Computed values

Crystal; Symmetry; Method; D(E) averaged from about 0.2 eV below to about 0.2 eV above EF [states/eV per atom]
Y₄AlSb₅; I4/m, tetragonal; HSE06; 0.210